Computed values

According to r²SCAN, Fe3PtN (space group Pm-3m) has a lowest optical phonon at the zone centre (negative if imaginary) of 146.0 cm⁻¹.
At the PET-OMat-S (machine-learned potential) level, LaLiZn2Al (space group Imm2) shows a lowest optical phonon at the zone centre (negative if imaginary) of 52.13 cm⁻¹.
According to N12, ZrRuTe (space group F-43m) (+0.8% uniaxial deformation along [111]) has a lowest optical phonon at the zone centre (negative if imaginary) of 185.2 cm⁻¹.
According to PBEsol, NbHf3C4 (space group Pmmm) has a lowest optical phonon at the zone centre (negative if imaginary) of 135.3 cm⁻¹, an electron-phonon coupling constant λ of 0.409 and an electrons' mean free path at 300 K of 8.803 nm.
At the PBEsol level, Ba3Ga3Ge2SbO14 (space group P321) shows a lowest optical phonon at the zone centre (negative if imaginary) of 71.61 cm⁻¹, a mean electronic relative permittivity of 3.642, a long-wavelength refractive index (mean over directions) of 1.908 and a birefringence (extraordinary less ordinary index) of 0.014.
According to PBEsol, Ba2AgCu (space group R3m) ((11-20) biaxial strain, ε = -1%) has a lowest optical phonon at the zone centre (negative if imaginary) of 48.12 cm⁻¹.
At the HSE06 level, strontium aluminum tantalate (space group I4/m) shows a lowest optical phonon at the zone centre (negative if imaginary) of 45.74 cm⁻¹.
At the PET-OMat-S (machine-learned potential) level, Ca2Mg3Pd2 (space group C2/m) ((001) biaxial strain, ε = -1%) shows a lowest optical phonon at the zone centre (negative if imaginary) of 73.95 cm⁻¹.
According to vdW-DF2, Mg2NiPd (space group Fm-3m) has a lowest optical phonon at the zone centre (negative if imaginary) of 105.3 cm⁻¹.
At the LDA level, Sr2AsCl (space group R-3m) ((0001) biaxial strain, ε = +1%) shows a lowest optical phonon at the zone centre (negative if imaginary) of 102.1 cm⁻¹.
At the r²SCAN level, InSnCu4 (space group F-43m) (with the lattice vectors of InNbCu4) shows a lowest optical phonon at the zone centre (negative if imaginary) of 65.45 cm⁻¹.
According to r2SCAN+rVV10, NiS6F2 (space group C2/m) has a lowest optical phonon at the zone centre (negative if imaginary) of 60.74 cm⁻¹.